| Formula | Space group | Case | Theory | Result |
|---|---|---|---|---|
| monoclinic AlGa4InN6 | Cm, no. 8 | under biaxial strain of -1% in the (010) plane | PBEsol | longest distance from Ga to its first shell of neighbours 1.990 Å; strain normal to the (010) plane 0.711 % |
| HfTiN | Pmn21 | +1.2% biaxial strain in the (010) plane | PET-OMAD-S (machine-learned potential) | volume 13.6 Å³ per atom |